First-principles data

[LAK on r2SCAN geometries] a-InGaZnO (In:Ga:Zn = 2:1:3), Zn atom (bonded to 5 O; 3.50 Å from the defect) at an O vacancy (charge +2; the missing O was bonded to 1 In, 1 Ga and 2 Zn; nearest metals Zn at 2.2 Å, Ga at 2.3 Å, Zn at 2.4 Å, In at 2.6 Å and Zn at 3.4 Å) (remark: such values missed their lab check; a learned potential made the glass): C_Q (e²qQ/h) of ⁶⁷Zn = 15.9 MHz
[r2SCAN] amorphous indium-zinc oxide (1:2 In:Zn), Zn atom (bonded to 4 O at 1.92 to 2.08 Å) (the higher in coupling of 2 such), no defects, quench #3 (remark: such values missed their lab check; a learned potential made the glass): C_Q (e²qQ/h) of ⁶⁷Zn = 43.5 MHz, quadrupolar asymmetry parameter η_Q = 0.33
[r2SCAN] amorphous gallium-zinc oxide (1:5 Ga:Zn), Zn atom (bonded to 4 O at 1.89 to 2.11 Å) (the 2nd highest in coupling of 3 such), no defects, quench #3 (remark: such values missed their lab check; a learned potential made the glass): C_Q (e²qQ/h) of ⁶⁷Zn = -21.1 MHz, quadrupolar asymmetry parameter η_Q = 0.70
[LAK on r2SCAN geometries] amorphous Ga-Zn oxide (Ga:Zn = 1:2), Zn atom (bonded to 4 O; to 5 O without the defect; 2.87 Å from the defect) at interstitial H (charge -1; as H on metal; nearest metals Zn at 1.6 Å, Zn at 1.7 Å, Zn at 2.9 Å, Zn at 3.1 Å and Ga at 3.2 Å) (remark: such values missed their lab check; a learned potential made the glass; usually not the lowest form at this charge): C_Q (e²qQ/h) of ⁶⁷Zn = 9.8 MHz